According to DFT (r2SCAN), CaCsCO$_{3}$F (space group P-6m2) (in the unit cell of CsSrCO$_{3}$F) has a lowest zone-center optical phonon frequency (negative if imaginary) of -139.4 1/cm, an average electronic part of the relative permittivity of 2.430, an orientationally averaged refractive index in the long-wavelength limit of 1.559 and an optical birefringence (extraordinary minus ordinary) of -0.105. According to DD-r²SCANH, Sc$_{2}$Hf$_{2}$O$_{7}$ (scandium hafnium oxide) (space group C2/m) (in the unit cell of In$_{2}$Hf$_{2}$O$_{7}$) has a computed E$_{g}$ of 7.18 eV.